Simulation summary

GaInAu3Sb in P21/m was studied in r²SCAN, where its cell volume per atom equals 20.6 A^3/atom. ordered Ga0.8Al0.2Sb in I-4m2 was studied in GGA-PBEsol (remark: doubtful: the gap is so narrow that the bands may be inverted), where its directional harmonic mean hole mass ⟨1/m_h*⟩⁻¹ equals 0.043 m₀. A neutral N-site vacancy (next to 1 In and 5 Y) in InScYN3 in P4/nmm (48-atom cell, from the pure elements) was studied in GGA-PBEsol (remark: doubtful), where its formation enthalpy equals 2.78 eV. Within GGA-PBEsol, a (100)-oriented TaMgGe surface in P4/nmm (11.9 Å film) is found to have an E_surf of 1.79 J m-2.